DFT results

monoclinic KGdW2O8 (C2/c, monoclinic) by r²SCAN → width of the fully spin-polarized energy window below the VBM 0.01 eV, fully spin-polarised energy range at the bottom of the conduction band 0.00 eV
rhombohedral RbBiPo2 (R-3m, rhombohedral) by r2SCAN+rVV10 shifted to the HSE06 gap → refractive index extrapolated to infinite wavelength 3.77, ion-clamped dielectric constant 14.2, refractive index n (λ = 589 nm) 4.59, long-wavelength refractive-index anisotropy 0.674, double refraction for 589 nm light 0.347, lowest photon energy with direct absorption coefficient α_dir ≥ 1 μm⁻¹ 1.04 eV
triclinic BiV5O10 (P1, triclinic) by r2SCAN+U → mass per unit volume 5.67 g/cc
CsV2MoO8 (P-1) by r2SCAN+U → V–O nearest-neighbor distance 1.62 Å, Mo–O nearest-neighbor distance 1.89 Å, Cs–O nearest-neighbor distance 3.21 Å
orthorhombic La2Pd5Ga5 (Pmmm, orthorhombic) by r²SCAN → CIELAB lightness L* 77, CIE 1976 a* coordinate -2, b* (CIELAB color) 7, CIELAB chroma C* 7
HoPdAl (Pnma) by r²SCAN → imaginary part of the interband dielectric function at 3 eV 8.7, imaginary part of the interband dielectric function at 5 eV 7.3
CsHg2S2Br (Pmmn) by r2SCAN+rVV10 → average volume per atom 30.7 Å³ per atom
LiTlPuCl5 (C2/c) by r2SCAN+U → net spin moment 0.62 μB/atom
hexagonal CaAgSb (P63/mmc, hexagonal) by r2SCAN+rVV10 → avg. Bader charge (Ca) 1.44 e, avg. Bader charge (Ag) -0.40 e, avg. Bader charge (Sb) -1.04 e
NiRu4Ir4 (I4/mmm) by r²SCAN → unscreened Drude plasma frequency ħω_p 5.38 eV, minimum Drude plasma frequency over polarization directions 5.00 eV, negative of the ratio of the real to the imaginary part of the permittivity at 633 nm 0.74, total solar absorptance of an opaque surface 21 %, visible transmittance T_vis at a film thickness of 10 nm 9 %, spectral width of the hyperbolic regime 0.00 eV
orthorhombic AcCoSn2 (Cmcm, orthorhombic) by r²SCAN → electronic DOS at the Fermi energy 0.31 per eV per atom
laitakarite (Bi4Se3) by r2SCAN+rVV10 → total solar absorptance of an opaque surface 48 %, visible transmittance T_vis at a film thickness of 10 nm 17 %, spectral width of the hyperbolic regime 0.00 eV, mean interband ε″ (800–2500 nm) 23
orthorhombic Ti2Zn3Ga3 (Pmmm, orthorhombic) by r²SCAN → 11 component of the elastic stiffness tensor in Voigt notation 220 GPa, 12 component of the elastic stiffness tensor in Voigt notation 65.2 GPa, 13 component of the elastic stiffness tensor in Voigt notation 69.6 GPa, 22 component of the elastic stiffness tensor in Voigt notation 217 GPa, 23 component of the elastic stiffness tensor in Voigt notation 66.8 GPa, 33 component of the elastic stiffness tensor in Voigt notation 222 GPa
orthorhombic Pd3Cu2Ga (Cmmm, orthorhombic) by r²SCAN → abs. cross section per particle volume (small sphere in water, 400–700 nm) 21 μm²/μm³, abs. cross section per particle volume (small sphere in water, 700–1350 nm) 5.2 μm²/μm³
V3Te2Se2 (C2/m) by HSE → calculated Eg (direct) 0.65 eV
monoclinic InGaCrF6 (C2, monoclinic) by r2SCAN+U shifted to the HSE06 gap → refractive index at 21° from [001] at a wavelength of 589 nm 1.59, 589 nm refractive index along an indicatrix axis inclined at 19° to a 1.61, refractive index nb at 589 nm 1.61